regular Si-Si bond near the interface of SiO2 on Si(001) under 1.5% biaxial tension, 1.5 Å deep in the Si from interface 1, site with 1 O and 3 Si bonds by HSE06 (remark: one site in one model; shallow levels aren't counted) → single stable charge state over the full range of EF in the Si gap 0.00 e